Calculated properties

tungsten film growth reaction W(C6H6)2(g) + 6 HCHO(g) → W(s) + 6 C2H2(g) + 6 CO(g) + 6 H2(g) | rev-vdW-DF2 (remark: this method missed its lab check, putting depositions too far uphill) | electronic reaction energy: 14.29 eV | reaction free energy with each gas at 1 bar (200 °C): 4.93 eV | reaction free energy with each gas at 1 bar (300 °C): 3.30 eV | reaction free energy with each gas at 1 bar (400 °C): 1.65 eV
reaction Ti(CH3)2Cp2(g) + SiH3CH3(g) → TiSi(s) + 16/7 CpH(g) + H2(g) + 11/7 CH4(g) | r2SCAN+rVV10//rev-vdW-DF2 (remark: this method missed its lab check, putting depositions too far uphill) | electronic reaction energy: 0.63 eV | reaction free energy with each gas at 1 bar (200 °C): -1.21 eV | reaction free energy with each gas at 1 bar (300 °C): -1.57 eV | reaction free energy with each gas at 1 bar (400 °C): -1.92 eV
the reaction Pt(acac)2(g) → Pt(s) + 9/2 C(s) + 2 CO2(g) + 7/2 CH4(g), acac: acetylacetonate | optB88-vdW//rev-vdW-DF2 (remark: this method missed its lab check, putting depositions too far uphill) | electronic reaction energy: -3.83 eV | reaction free energy with each gas at 1 bar (200 °C): -6.92 eV | reaction free energy with each gas at 1 bar (300 °C): -7.50 eV | reaction free energy with each gas at 1 bar (400 °C): -8.06 eV
reaction Co(acac)2(g) + 0.6735 SiH(CH3)3(g) → Co(s) + 0.6735 Si(CH3)3(OC(CH3)(CHC(CH3)(O)))(g) + 0.9388 CHCCHCO(g) + 6/7 CO2(g) + 2.02 CH4(g), acac: acetylacetonate | RPBE//rev-vdW-DF2 (remark: this method missed its lab check, putting depositions too far uphill) | electronic reaction energy: 1.05 eV | reaction free energy with each gas at 1 bar (200 °C): -1.40 eV | reaction free energy with each gas at 1 bar (300 °C): -1.87 eV | reaction free energy with each gas at 1 bar (400 °C): -2.33 eV
the reaction Mo(C6H6)2(g) + 2 SiH4(g) → MoSi2(s) + C6H6(g) + 3 C2H2(g) + 4 H2(g) | RPBE//rev-vdW-DF2 (remark: this method missed its lab check, putting depositions too far uphill) | electronic reaction energy: 3.38 eV | reaction free energy with each gas at 1 bar (200 °C): -0.39 eV | reaction free energy with each gas at 1 bar (300 °C): -1.10 eV | reaction free energy with each gas at 1 bar (400 °C): -1.82 eV
reaction TiCpCl3(g) + 3 SiH3Cl(g) → TiSi2(s) + CpH(g) + SiCl2(g) + 2 H2(g) + 4 HCl(g) | rev-vdW-DF2 (remark: this method missed its lab check, putting depositions too far uphill) | electronic reaction energy: 4.85 eV | reaction free energy with each gas at 1 bar (200 °C): 2.35 eV | reaction free energy with each gas at 1 bar (300 °C): 1.87 eV | reaction free energy with each gas at 1 bar (400 °C): 1.38 eV
reaction Ir(hfac)(CO)2(g) + 15/4 O2(g) → Ir(s) + 3 CF2O(g) + 4 CO2(g) + 1/2 H2O(g), hfac: hexafluoroacetylacetonate | optB88-vdW//rev-vdW-DF2 (remark: this method missed its lab check, putting depositions too far uphill) | electronic reaction energy: -15.97 eV | reaction free energy with each gas at 1 bar (200 °C): -17.94 eV | reaction free energy with each gas at 1 bar (300 °C): -18.34 eV | reaction free energy with each gas at 1 bar (400 °C): -18.74 eV
reaction Pt(CH3)2(cod)(g) + 20 N2O(g) → Pt(s) + 10 CO2(g) + 9 H2(g) + 20 N2(g), cod: 1,5-cyclooctadiene | rev-vdW-DF2 (remark: this method missed its lab check, putting depositions too far uphill) | electronic reaction energy: -44.12 eV | reaction free energy with each gas at 1 bar (200 °C): -58.53 eV | reaction free energy with each gas at 1 bar (300 °C): -61.00 eV | reaction free energy with each gas at 1 bar (400 °C): -63.54 eV
reaction Hf(CH3)2Cp2(g) + 1/2 Si2Cl6(g) + 11/2 H2(g) → HfSi(s) + 6 C2H4(g) + 3 HCl(g) | RPBE//rev-vdW-DF2 (remark: this method missed its lab check, putting depositions too far uphill) | electronic reaction energy: 2.32 eV | reaction free energy with each gas at 1 bar (200 °C): 0.68 eV | reaction free energy with each gas at 1 bar (300 °C): 0.24 eV | reaction free energy with each gas at 1 bar (400 °C): -0.18 eV
reaction 3 Mo((CH3)3CN)2(N(CH3)2)2(g) + SiHCl3(g) → Mo3Si(s) + 6 CH3C(CH2)CH3(g) + 6 CH3NCH2(g) + 5 H2(g) + 3 N2(g) + 3 HCl(g) | rev-vdW-DF2 (remark: this method missed its lab check, putting depositions too far uphill) | electronic reaction energy: 12.88 eV | reaction free energy with each gas at 1 bar (200 °C): -2.76 eV | reaction free energy with each gas at 1 bar (300 °C): -5.55 eV | reaction free energy with each gas at 1 bar (400 °C): -8.34 eV
the reaction 5 Ta(N(CH3)2)5(g) + 6 NH3(g) → Ta5N6(s) + 25 HCN(g) + 43/2 H2(g) + 25 CH4(g) | optB88-vdW//rev-vdW-DF2 (remark: this method missed its lab check, putting depositions too far uphill) | electronic reaction energy: 27.62 eV | reaction free energy with each gas at 1 bar (200 °C): -21.66 eV | reaction free energy with each gas at 1 bar (300 °C): -30.20 eV | reaction free energy with each gas at 1 bar (400 °C): -38.74 eV
reaction 22/5 Ti5Si3(s) + Si2Cl6(g) → 19/5 Ti5Si4(s) + 3 TiCl2(s) | rev-vdW-DF2 (remark: not checked against measurements) | electronic reaction energy: -6.11 eV | reaction free energy with each gas at 1 bar (200 °C): -4.59 eV | reaction free energy with each gas at 1 bar (300 °C): -4.29 eV | reaction free energy with each gas at 1 bar (400 °C): -3.99 eV
reaction Ru(PhEt)(chd)(g) + 35/6 O3(g) → Ru(s) + C6H6(g) + 8 CO2(g) + 9/2 H2(g) + 3/2 H2O(g), PhEt: ethylbenzene, chd: 1,3-cyclohexadiene | optB88-vdW//rev-vdW-DF2 (remark: this method missed its lab check, putting depositions too far uphill) | electronic reaction energy: -43.25 eV | reaction free energy with each gas at 1 bar (200 °C): -48.98 eV | reaction free energy with each gas at 1 bar (300 °C): -50.05 eV | reaction free energy with each gas at 1 bar (400 °C): -51.12 eV